First-principles data

hcp Sn [P63/mmc] by r²SCAN (remark: doubtful: it includes the strain energy of another functional's geometry) → total energy with respect to the Pm-3m structure 104.8 meV per atom